Relaxed structures from a DFT study of atomic Ru adsorbed on Ru/Si-terminated CsCl-type RuSi(110) precovered with 4.1 F per nm²

They can include metastable forms and reference structures, such as a clean host or a free molecule. Learned potentials proposed many of the starting structures, and made any amorphous part.

A slab (F4Ru33Si32, net moment 0.5 μB), relaxed in rev-vdW-DF2 with the first 32 atoms held:
69
Lattice="10.1525 0 0 -3.3842 9.5719 0 0 0 22.5" pbc="T T F"
Ru 0.846 1.196 6
Si 3.384 1.196 6
Ru 5.922 1.196 6
Si 8.46 1.196 6
Si 0 3.59 6
Ru 2.538 3.59 6
Si 5.076 3.59 6
Ru 7.614 3.59 6
Ru -0.846 5.982 6
Si 1.692 5.982 6
Ru 4.23 5.982 6
Si 6.768 5.982 6
Si -1.692 8.375 6
Ru 0.846 8.375 6
Si 3.384 8.375 6
Ru 5.922 8.375 6
Si 0 0 8.072
Ru 2.538 0 8.072
Si 5.076 0 8.072
Ru 7.614 0 8.072
Ru -0.846 2.393 8.072
Si 1.692 2.393 8.072
Ru 4.23 2.393 8.072
Si 6.768 2.393 8.072
Si -1.692 4.786 8.072
Ru 0.846 4.786 8.072
Si 3.384 4.786 8.072
Ru 5.922 4.786 8.072
Ru -2.538 7.179 8.072
Si 0 7.179 8.072
Ru 2.538 7.179 8.072
Si 5.076 7.179 8.072
Ru 0.852 1.199 9.994
Ru 5.931 1.206 10.018
Ru 2.557 3.638 10.049
Ru 7.615 3.555 10.032
Ru -0.843 6.005 10.013
Ru 0.822 8.369 10.038
Ru 4.264 5.986 10.083
Ru 5.89 8.351 10.052
Si 3.373 1.181 10.208
Si 8.481 1.174 10.189
Si -0.02 3.563 10.213
Si 5.084 3.585 10.206
Si 6.801 5.948 10.21
Si 1.678 5.984 10.199
Si -1.722 8.393 10.189
Si 3.332 8.388 10.224
Ru 2.484 0.011 12.146
Ru 7.559 0.056 12.133
Ru 4.236 2.321 12.114
Ru 0.692 4.778 12.121
Ru -2.518 7.173 12.125
Ru 2.489 7.177 12.144
Ru -0.786 2.297 12.154
Si 6.795 2.44 12.235
Ru 6.041 4.739 12.188
Si 0.022 7.197 12.215
Si 3.037 4.426 12.34
Si 5.194 7.449 12.252
Si 1.643 9.469 12.781
Si 1.635 2.296 12.934
Si 8.416 4.657 12.884
Si -3.373 9.551 12.879
Ru 4.334 5.808 13.579
F 1.633 9.46 14.416
F 8.396 4.681 14.515
F 6.699 9.422 14.505
F 1.696 2.358 14.561

A slab (F4Ru33Si32, net moment 0.2 μB), relaxed in rev-vdW-DF2 with the first 32 atoms held:
69
Lattice="10.1525 0 0 -3.3842 9.5719 0 0 0 22.5" pbc="T T F"
Ru 0.846 1.196 6
Si 3.384 1.196 6
Ru 5.922 1.196 6
Si 8.46 1.196 6
Si 0 3.59 6
Ru 2.538 3.59 6
Si 5.076 3.59 6
Ru 7.614 3.59 6
Ru -0.846 5.982 6
Si 1.692 5.982 6
Ru 4.23 5.982 6
Si 6.768 5.982 6
Si -1.692 8.375 6
Ru 0.846 8.375 6
Si 3.384 8.375 6
Ru 5.922 8.375 6
Si 0 0 8.072
Ru 2.538 0 8.072
Si 5.076 0 8.072
Ru 7.614 0 8.072
Ru -0.846 2.393 8.072
Si 1.692 2.393 8.072
Ru 4.23 2.393 8.072
Si 6.768 2.393 8.072
Si -1.692 4.786 8.072
Ru 0.846 4.786 8.072
Si 3.384 4.786 8.072
Ru 5.922 4.786 8.072
Ru -2.538 7.179 8.072
Si 0 7.179 8.072
Ru 2.538 7.179 8.072
Si 5.076 7.179 8.072
Ru 2.496 3.564 10.032
Ru -0.847 5.985 9.993
Ru 4.234 5.985 9.972
Ru 0.899 8.397 10.047
Ru 5.962 8.402 10.033
Ru 0.849 1.194 10.087
Ru 5.911 1.212 10.078
Ru 7.58 3.563 10.05
Si 3.385 1.203 10.216
Si 8.462 1.189 10.213
Si -0.025 3.62 10.191
Si 5.037 3.614 10.199
Si 1.685 5.97 10.213
Si 6.772 5.99 10.21
Si -1.663 8.348 10.19
Si 3.429 8.354 10.21
Ru -0.804 2.432 12.12
Ru 5.83 4.872 12.127
Ru 2.669 7.031 12.132
Ru -2.491 7.14 12.145
Ru -0.852 9.517 12.116
Ru 4.253 9.522 12.15
Si 1.743 2.461 12.219
Ru 4.17 2.502 12.182
Ru 0.762 4.849 12.155
Si 6.714 9.524 12.208
Si 6.975 2.717 12.289
Si 1.54 9.133 12.306
Si 5.132 7.25 12.821
Si 3.3 4.711 12.897
Si -1.695 4.83 12.903
Si -0.045 7.13 12.93
Ru 5.783 1.248 13.554
F 5.224 7.343 14.449
F 3.24 4.631 14.524
F 8.349 4.76 14.529
F 0.038 7.193 14.556

A slab (F4Ru33Si32, net moment 0.2 μB), relaxed in rev-vdW-DF2 with the first 32 atoms held:
69
Lattice="10.1525 0 0 -3.3842 9.5719 0 0 0 22.5" pbc="T T F"
Ru 0.846 1.196 6
Si 3.384 1.196 6
Ru 5.922 1.196 6
Si 8.46 1.196 6
Si 0 3.59 6
Ru 2.538 3.59 6
Si 5.076 3.59 6
Ru 7.614 3.59 6
Ru -0.846 5.982 6
Si 1.692 5.982 6
Ru 4.23 5.982 6
Si 6.768 5.982 6
Si -1.692 8.375 6
Ru 0.846 8.375 6
Si 3.384 8.375 6
Ru 5.922 8.375 6
Si 0 0 8.072
Ru 2.538 0 8.072
Si 5.076 0 8.072
Ru 7.614 0 8.072
Ru -0.846 2.393 8.072
Si 1.692 2.393 8.072
Ru 4.23 2.393 8.072
Si 6.768 2.393 8.072
Si -1.692 4.786 8.072
Ru 0.846 4.786 8.072
Si 3.384 4.786 8.072
Ru 5.922 4.786 8.072
Ru -2.538 7.179 8.072
Si 0 7.179 8.072
Ru 2.538 7.179 8.072
Si 5.076 7.179 8.072
Ru 2.498 3.563 10.034
Ru 7.559 3.567 10.047
Ru -0.845 5.98 9.993
Ru 4.226 5.98 9.972
Ru 5.966 8.4 10.03
Ru 0.843 1.199 10.086
Ru 5.935 1.178 10.078
Ru 0.878 8.402 10.051
Si 3.383 1.204 10.212
Si 8.46 1.19 10.215
Si -0.03 3.617 10.19
Si 5.031 3.612 10.21
Si 1.688 5.976 10.21
Si 6.776 5.995 10.214
Si -1.667 8.344 10.191
Si 3.422 8.351 10.198
Ru -0.843 2.449 12.116
Ru 4.209 2.44 12.145
Ru 0.8 4.824 12.145
Ru 5.792 4.937 12.132
Ru 2.624 7.098 12.128
Ru -0.89 9.537 12.12
Si 1.746 2.443 12.206
Ru -2.451 7.116 12.155
Ru 4.299 9.457 12.182
Si 6.721 9.501 12.221
Si 6.915 2.836 12.309
Si 1.482 9.262 12.289
Si 3.333 4.719 12.816
Si -1.645 4.834 12.93
Si 0.005 7.139 12.902
Si 5.162 7.25 12.905
Ru 6.088 1.134 13.556
F 3.242 4.623 14.444
F 0.113 7.21 14.527
F 5.219 7.327 14.532
F 8.429 4.772 14.556

A slab (F4Ru33Si32, net moment 0.4 μB), relaxed in rev-vdW-DF2 with the first 32 atoms held:
69
Lattice="10.1525 0 0 -3.3842 9.5719 0 0 0 22.5" pbc="T T F"
Ru 0.846 1.196 6
Si 3.384 1.196 6
Ru 5.922 1.196 6
Si 8.46 1.196 6
Si 0 3.59 6
Ru 2.538 3.59 6
Si 5.076 3.59 6
Ru 7.614 3.59 6
Ru -0.846 5.982 6
Si 1.692 5.982 6
Ru 4.23 5.982 6
Si 6.768 5.982 6
Si -1.692 8.375 6
Ru 0.846 8.375 6
Si 3.384 8.375 6
Ru 5.922 8.375 6
Si 0 0 8.072
Ru 2.538 0 8.072
Si 5.076 0 8.072
Ru 7.614 0 8.072
Ru -0.846 2.393 8.072
Si 1.692 2.393 8.072
Ru 4.23 2.393 8.072
Si 6.768 2.393 8.072
Si -1.692 4.786 8.072
Ru 0.846 4.786 8.072
Si 3.384 4.786 8.072
Ru 5.922 4.786 8.072
Ru -2.538 7.179 8.072
Si 0 7.179 8.072
Ru 2.538 7.179 8.072
Si 5.076 7.179 8.072
Ru 5.918 1.161 10.026
Ru 7.605 3.588 9.99
Ru -0.838 5.995 9.983
Ru 4.212 5.963 10.026
Ru 0.875 8.391 10.038
Ru 5.973 8.407 10.046
Ru 0.833 1.252 10.081
Ru 2.549 3.586 10.107
Si 3.392 1.183 10.192
Si 8.43 1.221 10.229
Si -0.046 3.612 10.216
Si 5.124 3.583 10.191
Si 1.659 5.999 10.185
Si 6.768 5.961 10.211
Si -1.649 8.349 10.214
Si 3.41 8.354 10.19
Ru 4.345 2.381 12.111
Ru 0.784 4.83 12.125
Ru -2.439 7.039 12.136
Ru 2.538 7.161 12.127
Ru 4.222 9.53 12.132
Ru -0.836 9.553 12.121
Ru 9.113 2.523 12.214
Ru 5.905 4.812 12.161
Si 1.651 9.55 12.202
Si 1.957 2.617 12.303
Si 3.415 4.839 12.253
Si 6.628 9.128 12.332
Si 0.001 7.199 12.809
Si 6.757 2.447 12.901
Si 5.003 7.111 12.882
Si 8.438 4.77 12.969
Ru 0.547 1.346 13.543
F 0.113 7.341 14.433
F 6.683 2.279 14.522
F 4.985 7.075 14.512
F 8.454 4.779 14.598

A slab (F4Ru32Si32), relaxed in rev-vdW-DF2 with the first 32 atoms held:
68
Lattice="10.1525 0 0 -3.3842 9.5719 0 0 0 22.5" pbc="T T F"
Ru 0.846 1.196 6
Si 3.384 1.196 6
Ru 5.922 1.196 6
Si 8.46 1.196 6
Si 0 3.59 6
Ru 2.538 3.59 6
Si 5.076 3.59 6
Ru 7.614 3.59 6
Ru -0.846 5.982 6
Si 1.692 5.982 6
Ru 4.23 5.982 6
Si 6.768 5.982 6
Si -1.692 8.375 6
Ru 0.846 8.375 6
Si 3.384 8.375 6
Ru 5.922 8.375 6
Si 0 0 8.072
Ru 2.538 0 8.072
Si 5.076 0 8.072
Ru 7.614 0 8.072
Ru -0.846 2.393 8.072
Si 1.692 2.393 8.072
Ru 4.23 2.393 8.072
Si 6.768 2.393 8.072
Si -1.692 4.786 8.072
Ru 0.846 4.786 8.072
Si 3.384 4.786 8.072
Ru 5.922 4.786 8.072
Ru -2.538 7.179 8.072
Si 0 7.179 8.072
Ru 2.538 7.179 8.072
Si 5.076 7.179 8.072
Ru 2.509 3.564 10.046
Ru 7.586 3.563 10.046
Ru -0.846 5.982 10.002
Ru 4.23 5.982 10.002
Ru 0.875 8.401 10.046
Ru 5.951 8.402 10.046
Ru 0.847 1.196 10.092
Ru 5.922 1.197 10.092
Si 3.384 1.197 10.175
Si 8.46 1.196 10.175
Si -0.026 3.613 10.195
Si 5.051 3.613 10.195
Si 1.692 5.983 10.208
Si 6.768 5.982 10.208
Si -1.667 8.352 10.195
Si 3.41 8.352 10.195
Ru 4.211 2.408 12.12
Ru 9.29 2.406 12.121
Ru 0.804 4.821 12.138
Ru 5.883 4.819 12.138
Ru -2.499 7.146 12.138
Ru 2.581 7.143 12.138
Ru -0.826 9.556 12.121
Ru 4.247 9.558 12.121
Si 1.705 2.436 12.222
Si 6.782 2.436 12.223
Si 1.679 9.529 12.223
Si 6.755 9.529 12.223
Si 3.385 4.78 12.786
Si 8.46 4.78 12.787
Si 0 7.186 12.787
Si 5.077 7.185 12.787
F 3.26 4.703 14.412
F 8.341 4.705 14.414
F 0.122 7.259 14.413
F 5.198 7.262 14.413
